Relaxed structures from a DFT study of an N vacancy near the interface of Si3N4 on the polar faces of Al0.25Ga0.75N

They can include metastable forms and reference structures, such as a clean host or a free molecule. Learned potentials proposed many of the starting structures, and made any amorphous part.

A periodic cell (Al40Ga110H42N291Si100, charge -1), relaxed in HSE06:
583
Lattice="11.0371 11.4701 0 -11.9201 11.4701 0 -0.3003 -0.2072 23.7841" pbc="T T T"
H -4.208 10.323 0.006
H 7.251 10.342 0.03
N -1.718 12.662 0.448
N 0.037 6.623 0.544
N 9.757 12.671 0.485
N -0.397 18.101 0.524
N -2.305 4.409 0.677
N -2.738 15.874 0.666
N 0.749 3.516 0.845
N 2.125 8.899 0.846
N -0.914 9.677 0.82
N -7.172 11.069 0.762
N 4.315 11.083 0.782
N -4.932 13.452 0.795
N 6.552 13.452 0.809
N -8.089 14.18 0.833
N 3.392 14.189 0.825
N 0.312 14.989 0.822
N -5.827 16.496 0.761
N 5.643 16.496 0.75
N 1.677 20.374 0.846
N -1.361 21.154 0.831
N -3.176 7.372 0.912
N -6.238 8.041 0.908
N 5.243 8.043 0.915
N -3.615 18.844 0.914
N 3.1 5.804 0.961
N -4.013 10.421 0.991
N 7.467 10.423 1.013
N -10.287 11.887 0.966
N 1.199 11.884 0.955
N 2.656 17.28 0.957
Ga -3.174 13.962 1.222
Ga 8.303 13.971 1.249
Ga -1.341 7.855 1.332
Al -2.229 10.969 1.298
Al 9.246 10.972 1.324
Al -0.039 13.145 1.34
Ga -1.781 19.328 1.328
Al 0.403 1.678 1.369
Ga -0.528 4.87 1.4
Ga -3.649 5.574 1.435
Ga 1.789 7.05 1.377
Al 0.839 10.188 1.419
Ga -5.384 11.747 1.416
Ga 6.098 11.75 1.442
Ga -8.557 12.361 1.435
Ga 2.924 12.367 1.433
Ga -6.234 14.663 1.396
Ga 5.246 14.665 1.395
Ga 2.136 15.567 1.448
Ga -0.964 16.341 1.382
Ga -4.082 17.042 1.433
Al 4.32 17.739 1.447
Ga 1.344 18.524 1.371
Al 0.392 21.662 1.428
Ga 2.579 4.093 1.459
Al 4.764 6.268 1.452
Ga -4.493 8.633 1.534
Ga 6.986 8.632 1.547
Ga -7.581 9.329 1.494
Ga 3.901 9.332 1.497
N -2.26 10.942 3.217
N 9.22 10.944 3.243
N -3.137 13.994 3.235
N 0.352 1.764 3.284
N -2.691 2.524 3.26
N -0.52 4.853 3.313
N -1.382 7.845 3.29
N 0.855 10.08 3.325
N -0.091 13.233 3.257
N -0.962 16.325 3.295
N -1.825 19.318 3.291
N 0.412 21.551 3.335
N 2.569 4.063 3.408
N -3.659 5.552 3.361
N -6.657 6.334 3.369
N 4.819 6.338 3.375
N 1.728 7.119 3.372
N -4.537 8.618 3.441
N -7.588 9.327 3.417
N 3.893 9.329 3.422
N -5.403 11.682 3.362
N 6.082 11.684 3.386
N -8.433 12.433 3.382
N 3.05 12.433 3.38
N -6.267 14.801 3.354
N 5.217 14.799 3.355
N 2.129 15.531 3.395
N -4.101 17.025 3.359
N 1.285 18.589 3.367
N 6.941 8.62 3.455
Al 3.035 5.838 3.929
Ga -0.941 9.654 3.922
Ga -10.238 11.924 3.921
Ga 1.238 11.924 3.906
Ga -1.833 12.72 3.921
Ga -4.93 13.492 3.919
Ga 6.552 13.493 3.936
Ga -2.725 15.763 3.94
Al 2.594 17.306 3.914
Ga -1.382 21.122 3.935
Ga 0.799 3.531 3.975
Ga -2.28 4.296 3.957
Ga -0.037 6.616 3.997
Ga -3.155 7.349 3.973
Al -6.269 8.085 4.01
Al 5.208 8.086 4.022
Al 2.133 8.861 3.999
Ga -4.034 10.441 3.957
Ga 7.447 10.439 3.981
Ga 4.338 11.149 4.04
Ga -7.141 11.151 4.033
Ga 9.65 12.72 3.95
Ga -8.024 14.234 3.993
Ga 3.457 14.233 3.984
Ga 0.354 14.999 3.95
Al -5.84 16.535 3.976
Al 5.642 16.534 3.974
Ga -0.483 18.084 3.987
Ga -3.598 18.817 3.979
Al 1.691 20.329 3.997
N 2.548 17.325 5.842
N -1.391 1.239 5.904
N 0.767 3.561 5.93
N -2.232 4.314 5.909
N -5.378 5.053 5.859
N 2.987 5.862 5.858
N -0.037 6.574 5.945
N -3.154 7.371 5.907
N -6.297 8.138 5.888
N 5.179 8.143 5.902
N -9.325 8.861 5.897
N 2.155 8.867 5.897
N -0.959 9.663 5.868
N -4.075 10.466 5.904
N 7.412 10.465 5.934
N -10.237 11.943 5.894
N 1.243 11.947 5.877
N -1.842 12.712 5.867
N -4.949 13.442 5.89
N 6.54 13.44 5.911
N -8.04 14.237 5.934
N 3.447 14.233 5.925
N 0.322 15.033 5.901
N -2.683 15.784 5.889
N -5.829 16.529 5.861
N -0.485 18.043 5.936
N -3.599 18.842 5.915
N -1.397 21.131 5.886
N -7.125 11.141 5.98
N 4.362 11.139 5.988
Ga -2.723 2.515 6.522
Ga 2.561 4.074 6.54
Al -0.5 4.823 6.537
Ga -3.613 5.573 6.502
Ga -6.715 6.331 6.514
Ga 4.76 6.336 6.535
Al 1.713 7.116 6.51
Ga -1.376 7.886 6.533
Ga -4.513 8.657 6.502
Ga 6.96 8.652 6.519
Al -7.594 9.376 6.521
Al 3.879 9.378 6.538
Ga -10.657 10.157 6.547
Ga 0.815 10.16 6.539
Ga -2.287 10.933 6.523
Al -5.387 11.697 6.524
Al 6.095 11.694 6.544
Ga -0.078 13.225 6.529
Ga -3.175 13.981 6.503
Ga -6.264 14.744 6.537
Ga 5.218 14.741 6.535
Ga 2.116 15.532 6.512
Al -0.953 16.285 6.513
Ga -4.062 17.039 6.501
Al 1.269 18.574 6.488
Ga -1.823 19.353 6.537
Ga 0.378 1.754 6.562
Ga 9.201 10.927 6.551
Ga 3.004 12.445 6.555
Ga -8.477 12.45 6.567
N -0.492 4.823 8.435
N -3.661 5.569 8.437
N 1.714 7.137 8.401
N -4.548 8.639 8.441
N -7.57 9.342 8.409
N 3.898 9.352 8.428
N -5.407 11.706 8.422
N -3.19 13.992 8.439
N -0.951 16.281 8.404
N -4.117 17.041 8.434
N 1.269 18.576 8.379
N 0.406 1.725 8.531
N -2.729 2.524 8.467
N 2.599 4.045 8.502
N -6.664 6.326 8.473
N 4.805 6.341 8.495
N -1.39 7.925 8.468
N 6.922 8.64 8.465
N -10.647 10.203 8.518
N 0.813 10.22 8.497
N -2.304 10.94 8.458
N 9.2 10.929 8.505
N 6.084 11.701 8.455
N -8.514 12.494 8.526
N 2.978 12.485 8.512
N -0.057 13.204 8.482
N -6.309 14.777 8.492
N 5.183 14.768 8.496
N 2.158 15.491 8.471
N -1.837 19.393 8.478
Ga -2.281 4.338 9.039
Ga -3.176 7.381 9.02
Al -6.268 8.104 9.027
Ga -2.743 15.795 9.024
Ga -0.499 18.084 9.026
Ga -3.63 18.839 9.033
Ga -1.397 1.253 9.111
Ga 0.835 3.543 9.146
Al -5.38 5.049 9.054
Ga 2.998 5.859 9.135
Ga -0.043 6.644 9.056
Al 5.191 8.116 9.066
Ga -9.335 8.869 9.107
Ga -4.075 10.431 9.085
Ga 7.415 10.415 9.092
Ga 4.29 11.14 9.089
Ga -7.184 11.153 9.066
Al 1.245 11.962 9.111
Ga -1.859 12.719 9.093
Ga -4.963 13.485 9.091
Ga 6.534 13.486 9.094
Al 3.442 14.24 9.094
Al -8.039 14.254 9.115
Ga 0.38 15.006 9.108
Al -5.838 16.524 9.07
Ga 2.566 17.296 9.087
Ga 2.12 8.912 9.154
Ga -0.964 9.726 9.171
Al -10.218 11.939 9.165
Ga -1.371 21.17 9.192
N -5.355 5.009 10.95
N -3.15 7.396 10.929
N -6.285 8.092 10.914
N -2.748 15.801 10.942
N -0.481 18.126 10.948
N -3.606 18.862 10.942
N -2.277 4.342 10.963
N -0.014 6.698 10.985
N 5.173 8.123 10.95
N -4.096 10.427 11.028
N -7.245 11.064 10.999
N 4.266 11.063 11.044
N 1.211 12.02 10.987
N -1.877 12.786 11.019
N 3.455 14.247 10.995
N -8.042 14.264 11.012
N -5.821 16.493 10.961
N 2.511 17.322 11.035
N -1.418 1.312 11.056
N 0.81 3.525 11.144
N 2.929 5.912 11.088
N -9.316 8.815 11.073
N 2.107 8.927 11.115
N -1.019 9.794 11.137
N 7.419 10.425 11.065
N -10.264 11.932 11.076
N -4.913 13.467 11.055
N 6.599 13.465 11.088
N 0.361 15.009 11.097
N -1.377 21.228 11.211
Ga -0.498 4.917 11.542
Ga -0.979 16.348 11.524
Al 0.349 1.73 11.65
Al -2.679 2.609 11.581
Ga -3.621 5.641 11.588
Ga -6.709 6.283 11.553
Ga 4.761 6.308 11.611
Ga -1.396 7.956 11.604
Ga -4.511 8.62 11.557
Ga 6.951 8.6 11.593
Al -7.566 9.281 11.598
Ga -5.482 11.655 11.61
Ga 6.022 11.662 11.55
Al -0.122 13.224 11.591
Al -3.156 14.054 11.56
Ga -6.271 14.714 11.646
Ga 5.212 14.711 11.62
Ga -4.083 17.09 11.604
Ga -1.846 19.374 11.614
Al 3.861 9.263 11.723
Ga 9.133 11.035 11.732
Ga 2.98 12.449 11.664
Ga -8.476 12.455 11.711
Al 1.209 18.551 11.67
Ga 2.597 4.104 11.804
Al 1.66 7.203 11.762
Ga -2.41 11.063 11.825
Ga 2.144 15.536 11.769
Ga -10.545 10.129 11.861
Ga 0.767 10.287 11.868
H 0.226 1.518 13.228
H -0.19 13.028 13.169
H 3.197 12.512 13.262
H -8.355 12.586 13.281
N -2.503 2.976 13.386
N -4.517 8.274 13.446
N -5.898 11.485 13.434
N -2.981 14.406 13.353
N -0.649 5.264 13.473
N -3.385 5.784 13.502
N -6.475 6.094 13.451
N 5.045 6.126 13.489
N -1.508 7.871 13.51
N 6.947 8.3 13.48
H 4.93 10.719 13.546
N 5.626 11.473 13.487
N -1.12 16.647 13.461
N -3.838 17.217 13.518
N 0.934 18.623 13.54
N -1.953 19.265 13.502
N 1.351 7.42 13.633
N -7.435 8.68 13.551
N 3.972 8.718 13.592
N 2.526 15.705 13.646
N 2.954 4.324 13.681
N -2.981 11.488 13.67
N -6.351 14.614 13.749
N 5.141 14.59 13.737
N -9.917 9.83 13.81
N 8.585 11.49 13.817
Si -2.291 4.601 13.938
H 0.016 4.604 13.9
H -7.222 9.616 13.934
H 6.116 14.846 13.929
H -5.375 14.864 13.948
Si -2.768 15.997 13.942
H -0.447 15.984 13.868
Si -3.094 7.431 14.008
Si -6.002 7.609 14.036
Si -3.561 18.866 14.016
Si -0.214 6.928 14.147
Si 5.38 7.706 14.058
Si -0.672 18.291 14.11
H 0.05 14.069 14.247
Si 4.11 16.109 14.201
Si -7.351 16.154 14.235
H 0.466 2.675 14.306
H 9.34 10.989 14.346
Si 1.928 19.811 14.306
Si 1.018 10.478 14.371
Si -4.506 11.177 14.416
Si -3.046 13.086 14.445
Si 2.45 8.509 14.535
Si -6.26 12.823 14.484
Si 7.008 11.187 14.561
Si 5.144 12.873 14.568
Si 8.438 13.218 14.554
N 0.568 3.411 15.013
N 0.162 14.77 14.992
Si 2.191 3.923 15.143
H -1.389 9.96 15.051
Si -10.578 10.61 15.107
N -4.626 12.838 15.141
N 6.837 12.864 15.098
Si 1.77 15.294 15.113
N 1.17 12.048 15.199
N -0.533 10.387 15.397
N -10.388 12.278 15.389
N -1.248 22.131 15.526
N -2.256 4.332 15.602
N -1.741 13.181 15.616
N -2.675 15.695 15.599
N -5.788 7.633 15.747
N -3 7.88 15.717
N -4.9 10.172 15.749
N 2.955 14.079 15.67
N -8.549 14.22 15.718
N -3.454 19.298 15.723
N -1.364 1.851 15.771
N 5.682 7.666 15.774
N 6.638 10.175 15.833
N 4.262 11.877 15.814
N -7.251 11.957 15.785
N -0.38 6.795 15.888
Si -0.455 12.127 15.937
N 4.242 16.236 15.928
N -0.826 18.226 15.86
Si -0.841 3.475 16.031
N -8.678 8.032 15.997
Si -1.265 14.803 15.991
N -7.211 16.309 15.971
Si -0.086 0.812 16.144
Si 2.557 12.488 16.135
Si -8.884 12.657 16.147
H -2.409 5.122 16.213
N 2.828 8.035 16.196
H -2.793 16.476 16.228
N 1.515 16.669 16.224
N 1.963 5.26 16.282
Si -4.451 8.597 16.272
Si 7.046 8.558 16.311
Si -7.109 7.916 16.733
N -10.199 10.014 16.738
Si -6.199 10.86 16.75
Si -2.106 19.02 16.744
Si -1.653 7.598 16.759
Si 4.421 7.908 16.838
Si 5.311 10.826 16.84
Si 4.065 14.743 16.826
H -5.495 13.527 16.922
Si -7.38 14.814 16.851
Si 0.514 5.767 17.027
H 6.014 13.542 16.972
Si 3.003 16.831 17.034
Si 0.054 17.163 16.977
Si 3.459 5.399 17.09
Si -0.812 21.658 17.14
Si -0.054 10.15 17.172
N 1.562 10.306 17.225
Si -8.969 9.154 17.428
N -7.235 9.566 17.357
N -0.832 15.621 17.431
N -0.4 4.22 17.479
N 4.369 9.53 17.511
Si 2.626 9.178 17.626
N -6.216 13.83 17.584
N 5.251 13.811 17.59
H -4.644 6.046 17.69
N -1.05 8.921 17.736
N -0.635 11.73 17.662
N 2.061 12.854 17.735
H -5.097 17.496 17.703
N -9.324 12.822 17.794
N -1.612 20.364 17.779
N -0.145 0.302 17.861
N -2.503 17.863 17.936
N 3.616 18.146 17.927
N -2.058 6.448 17.953
N 4.126 6.657 18.021
N 7.121 8.745 18.03
N -4.39 8.761 17.988
N -5.066 11.576 18.018
N 3.05 15.446 18.035
N 3.504 3.995 18.077
N 6.441 11.592 18.063
H 1.682 12.036 18.195
H -9.879 12.081 18.194
H -3.132 13.58 18.386
N 0.175 18.176 18.415
N 0.641 6.73 18.482
Si -3.527 5.993 18.648
H 8.303 13.606 18.573
Si -4.091 10.351 18.707
Si -3.974 17.432 18.651
Si 7.39 10.341 18.755
Si -9.242 14.193 18.806
Si 2.227 14.181 18.773
Si -1.4 3.884 18.915
N -2.251 13.645 18.889
Si -1.842 15.329 18.865
N -1.812 2.201 18.992
Si -5.995 12.733 18.997
Si 5.466 12.737 19.03
Si -1.522 12.122 19.133
N -3.11 4.426 19.198
Si -0.885 6.51 19.239
N -9.368 8.828 19.167
N -3.55 15.865 19.196
Si -1.335 17.951 19.213
Si -1.103 0.671 19.286
N 2.24 8.745 19.334
N -2.469 10.65 19.292
Si -1.321 9.292 19.429
N 8.999 10.653 19.366
Si -1.795 20.744 19.481
Si -4.965 8.121 19.55
Si 6.525 8.101 19.59
Si 3.84 17.739 19.65
Si 4.304 6.246 19.724
N 1.297 3.01 19.832
N -6.932 11.397 19.802
N 4.563 11.38 19.834
N 0.891 14.487 19.833
Si 1.17 18.712 19.759
N -0.539 4.97 19.948
Si 1.641 7.217 19.856
N 3.412 13.726 19.923
N -0.973 16.411 19.907
N -8.112 13.757 19.999
N 4.989 16.367 20.01
N -3.967 6.862 20.095
N -6.573 7.919 20.094
N -6.47 16.343 20.057
N 2.136 17.316 20.11
N -4.397 18.3 20.105
N 2.586 5.805 20.18
N -1.564 7.787 20.155
N 4.936 7.892 20.188
N -4.818 9.748 20.155
N 6.661 9.731 20.19
N -5.512 13.923 20.23
N 5.971 13.951 20.231
N -2.002 19.217 20.156
Si -4.367 4.054 20.289
Si -4.8 15.494 20.294
N 0.01 9.884 20.39
Si -9.749 10.044 20.414
Si 1.757 10.033 20.44
N -9.775 11.771 20.361
N 1.726 11.769 20.369
N -0.455 21.339 20.436
Si 1.135 4.633 20.487
Si 0.699 16.112 20.457
Si -6.681 9.735 20.636
Si -8.142 12.188 20.65
Si -7.009 14.806 20.625
Si 4.457 14.825 20.589
Si 4.806 9.711 20.686
Si 3.352 12.186 20.661
Si 1.137 1.582 20.913
H -0.357 10.709 20.881
N -0.921 12.399 20.926
Si 0.699 13.047 20.89
N -0.479 0.917 21.012
H -0.814 22.148 20.955
Si -2.77 7.381 21.306
Si -3.203 18.82 21.313
H -0.276 19.67 21.33
N 0.698 7.341 21.436
H 0.159 8.203 21.36
N 0.269 18.81 21.382
N -8.324 9.873 21.506
N 3.17 9.89 21.566
Si -4.203 10.082 21.754
Si 7.289 10.068 21.783
N -4.133 4.325 22.029
N -3.533 11.735 21.986
N 7.952 11.726 22.03
N -4.559 15.767 22.033
N 0.769 4.811 22.199
N -1.933 6.027 22.211
N -3.268 8.737 22.174
N 8.231 8.716 22.178
N -5.936 10.14 22.241
N 4.054 15.113 22.242
N 0.344 16.283 22.171
N -2.356 17.476 22.202
N 5.563 10.143 22.282
H -4.339 12.296 22.279
H 7.141 12.269 22.343
N -7.851 12.395 22.33
N 3.654 12.418 22.335
Si -2.092 12.709 22.321
N -7.397 15.091 22.278
Si -1.659 1.244 22.384
N 1.67 2.283 22.402
N -1.373 3.022 22.388
H -6.025 6.135 22.378
H 5.481 6.125 22.389
N 1.228 13.744 22.389
N -1.801 14.487 22.362
Si -0.171 6.223 22.508
Si -0.594 17.694 22.483
Si -2.523 4.402 22.686
Si -2.95 15.857 22.677
Si -7.418 10.814 22.795
Si 4.079 10.834 22.818
Si -6.145 16.204 22.787
Si 5.314 16.216 22.776
Si 0.367 3.332 22.905
Si -8.494 13.868 22.896
Si 2.982 13.878 22.889
Si -0.067 14.803 22.881
H 1.898 8.681 23.61
H -1.261 9.447 23.582
H 1.444 20.158 23.61
H -1.712 20.929 23.593
H -3.524 7.33 23.686
H -6.512 7.886 23.673
H 4.974 7.89 23.68
H -3.968 18.812 23.689
